Calculated properties

Formula; Space group; Theory; Remark; Debye characteristic temperature from elastic data [K]
AgCuAl2Se2Te2; C2; PET-OMat-S+D3(BJ) (machine-learned potential); -; 218.1
Fe3CuBi4Te4; Pm; SevenNet-0 (machine-learned potential); "not the ground state; doubtful: it relaxed to a cell whose proportions differ from the given one's by over 8%"; 92.74
AgRhCo; Pmm2; PET-OMat-S (machine-learned potential); -; 303.8
nickel monoboride; Cmcm; PBEsol; -; 674.8